First-principles data

Within DSH, In2Al2Se3Te in Pm is found to have a computed band gap of 1.74 eV.

Fe2CoGe in F-43m (-1% uniaxial strain along [001]) was studied in r2SCAN, where its computed band gap equals 0.00 eV.

Within HSE06+D3(BJ), C8H4N2S2 in P21/c is found to have a computed band gap of 3.77 eV.

Ba4Hf3O10 in I4/mmm (ε_[001] = -1%, uniaxial) was studied in LAK (remark: doubtful: the k-points may have missed a band edge, or a crossing of bands), where its computed band gap equals 4.33 eV.

AlInSi2S6 in P312 was studied in HSE03, where its computed band gap equals 2.51 eV.

ZrIr2SiGe in I4mm (ε_[001] = -1.5%, uniaxial) was studied in SOGGA11, where its computed band gap equals 0.00 eV.

Within PBEsol+DMFT, Cr2Co3Ir3 in Fmmm is found to have a computed band gap of 0.00 eV.

PdNiPtSi2 in Pmc21 was studied in r2SCAN+SOC, where its computed band gap equals 0.00 eV.